Calculated properties

TaN(001)/a-HfO2/TaN(001) MIM structure with 4.8 added oxygen atoms per nm², Ta atom (bonded to 1 H at 1.78 Å, 2 O at 2.03 to 2.10 Å and 5 N at 2.25 to 2.44 Å; bonded to the added H; 0.5 Å outside the electrode's outer plane) at interstitial H (1.8 Å into the amorphous HfO2 from the electrode's outer plane) in a stack; LAK ΔSCF on r2SCAN geometries (remark: atoms' shifts narrowly missed their lab check; one small model of the interface; the stack has a lower, rebuilt form); EB(Ta 4f, with defect) − EB(Ta 4f, same atom without defect): -0.10 eV
ZrHfO4 [Pc], Ta_Hf–La_Hf pair, polar orthorhombic phase, Hf and Zr in alternate (001) planes, charge -2, atom: Ta with 7 O at 1.99 to 2.46 Å, part of the defect; r2SCAN ΔSCF (remark: such values missed their lab check, which had only other elements; the ground state's spin is unsure; the frozen core may make Ta's shifts 10 to 20% too large); ΔEB(Ta 4f) relative to Ta_Hf (q = +1): -2.36 eV; initial-state contribution to the Ta 4f core-level shift relative to substitutional Ta on the Hf site in charge state +1: -1.70 eV; final-state contribution to the Ta 4f core-level shift relative to Ta on the Hf site in charge state +1: -0.66 eV
amorphous Ta2O5 between TiN(001) electrodes with 5.2 more O per nm², Ta atom (bonded to 5 O at 1.83 to 2.14 Å; 2.4 Å from the defect's centre; 3.3 Å into the amorphous Ta2O5 from the electrode's outer plane) at an O vacancy (1.9 Å into the amorphous Ta2O5 from the electrode's outer plane) in a stack; LAK ΔSCF on r2SCAN geometries (remark: atoms' shifts narrowly missed their lab check; one small model of the interface; a lower structure may be missing; a final state screened by an electron from the metal, up to 1 eV under the poorly screened one; the shift's zero is unsure by a few tenths of an eV); ΔEB(Ta 4f) relative to the mean EB 3 to 5.5 Å from the metal in amorphous Ta2O5 without the defect: -0.30 eV
baddeleyite-type HfO2, Ta_Hf–Sn_Hf pair, charge -1, atom: Ta with 7 O at 1.90 to 2.19 Å, part of the defect; HSE06 ΔSCF on r2SCAN geometries (remark: such values missed their lab check, which had only other elements; the frozen core may make Ta's shifts 10 to 20% too large; less sure, as charge may have moved towards the hole); ΔEB(Ta 4f) relative to Ta_Hf (q = +1): -1.51 eV